Crystal & Symmetry & System & Functional & Result & experiment \\
\hline
ordered Hf0.25Ti0.75Si & Pmmm, #47 & - & DFT (PBEsol) & a 3.661 Å; length of lattice vector b 4.271 Å; unit-cell edge length c 7.608 Å; D_calc 6.065 g/cc; nearest-neighbor distance averaged over all atoms 2.620 Å & - \\
YCoGe & Pnma, #62 & - & DFT (PBE) & a 6.906 Å; length of lattice vector b 4.235 Å; unit-cell edge length c 7.197 Å & - \\
PdAuAl4 & R-3m, #166 & at 7.5 GPa & DFT (PBE) & a 4.156 Å; unit-cell edge length c 20.50 Å; D_calc 6.685 g/cc; nearest-neighbor distance averaged over all atoms 2.518 Å & - \\
2H delafossite AuAlO2 & - & - & DFT (PBEsol) & a 2.898 Å; unit-cell edge length c 12.18 Å; D_calc 9.601 g/cc; nearest-neighbor distance averaged over all atoms 1.966 Å & - \\
GeBiSbTe4 & I-4m2 & - & DFT (PBEsol) & a 6.066 Å; unit-cell edge length c 12.02 Å; D_calc 6.862 g/cc; nearest-neighbor distance averaged over all atoms 2.979 Å & - \\
CsCl-type IrAl & - & -2% uniaxial strain along [111] & DFT-LDA & a 2.969 Å; D_calc 13.91 g/cc; nearest-neighbor distance averaged over all atoms 2.527 Å; shortest Ir–X distance (X in the first shell) 2.527 Å; maximum distance from Ir to its first-shell neighbors 2.586 Å; average transverse strain 0.543 % & unstrained IrAl (B2, Pm-3m): a = 2.988 Å (Ir-rich, nominal 49 at.% Al, ingot alloy, XRD); unstrained IrAl (Pm-3m): density 13.709 g/cm³ (X-ray) \\
BaSrTi2O6 & Fm-3m & at 2.5 GPa & DFT (PBE) & a 7.931 Å; D_calc 5.547 g/cc; nearest-neighbor distance averaged over all atoms 2.147 Å; shortest Ba–X distance (X in the first shell) 2.804 Å; maximum distance from Ba to its first-shell neighbors 2.804 Å; ΔV/V_0 -1.424 % & - \\
In4GaAlP6 & Pm, #6 & - & DFT (PBE) & a 7.113 Å; length of lattice vector b 4.101 Å; unit-cell edge length c 10.05 Å; D_calc 4.199 g/cc; nearest-neighbor distance averaged over all atoms 2.467 Å; lattice parameter β (conventional cell) 90.14 deg & - \\